{"compound": "CrRuF₈ (chromium ruthenium fluoride)", "space_group": "P-1, triclinic", "method": "r2SCAN+U", "average volume per atom [A^3/atom]": 12.5}